{"formula": "bare Ru(0001) vs. amorphous Si3N4 with 4.3 F and 4.3 NH per nm²", "case": "initial uptake of (1-ethyl-1,4-cyclohexadiene)(ethylbenzene)ruthenium with no inhibitor, precursor pressure of 10 Pa", "xc": "transition-state theory on rev-vdW-DF2//r2SCAN+rVV10 (no better than guessing on published processes)", "remark": "this method missed its lab check on sticking probabilities; first steps on ideal surfaces, not a film's selectivity; one patch of a glass that a learned potential made; the limits are for a further step that takes 1 s or no time; the slab has a lower form; this approach missed its lab check on selectivity; uptake on Ru(0001) may be too high; uptake on fluorinated Si3N4 is rough", "lower limit of the decimal logarithm of the uptake rate on Ru(0001) relative to that on fluorine-treated Si3N4 at 150 °C": 16.4, "lower limit of the decimal logarithm of the uptake rate on Ru(0001) relative to that on fluorine-treated Si3N4 at 250 °C": 14.4, "lower limit of the decimal logarithm of the uptake rate on Ru(0001) relative to that on fluorine-treated Si3N4 at 350 °C": 13.0, "upper estimate of the decadic logarithm of the uptake-rate ratio of Ru(0001) to fluorinated Si3N4 at 150 °C": 19.7, "upper estimate of the decadic logarithm of the uptake-rate ratio of Ru(0001) to fluorinated Si3N4 at 250 °C": 16.8, "upper estimate of the decadic logarithm of the uptake-rate ratio of Ru(0001) to fluorinated Si3N4 at 350 °C": 14.8}